Calculated properties

## gaseous BH3(AsH3)⁺, doublet, cation of: (arsine)trihydridoboron
ωB97X-D3(BJ) results
center-to-ligand d_min(B–H): 1.178 angstrom
center-to-ligand d_max(B–H): 1.279 angstrom
B–As separation: 2.013 angstrom
minimum bond angle θ(As–B–H): 114 °
largest arsenic–boron–hydrogen bond angle: 122 °
smallest ∠(H–B–H): 49 °